[DFT-LDA] AgCuIn₂Se₄ (space group I4̄): volume = 25.1 Å³/atom
[MACE-MPA-0 (machine-learned potential)] TiVP (space group P6̄2m): volume = 13.5 Å³/atom
[rMS-RPBEl] PtNi₂Ga (space group I4̄m2): volume = 12.5 Å³/atom
[PET-MAD-S 1.6 (machine-learned potential)] NaLi₂Tl₂Br₅ (space group Cm): volume = 29.0 Å³/atom
[r2SCAN+SOC] MgTi2B6 (space group P6/mmm): volume = 8.8 Å³/atom
[r²SCAN] RhNiCuAl₃ (space group Amm2): volume = 13.1 Å³/atom
[Stillinger-Weber (force field)] Cd2HgZn3S6 (space group P3m1), -2% biaxial strain in the (10-10) plane: volume = 21.7 Å³/atom
[GGA-PBEsol] Sc₂AgGa₃ (space group Pmm2): volume = 17.5 Å³/atom
[DFT-LDA] IrPtGe (space group F-43m): volume = 15.7 Å³/atom
[r²SCAN] Sc₃Ni₂Zn (space group P4/mmm): volume = 16.5 Å³/atom
[GGA-PBEsol] BeHg₄STe₄ (space group Imm2): volume = 29.7 Å³/atom
[GGA-PBEsol] Sr₂GaGe (space group Amm2): volume = 29.0 Å³/atom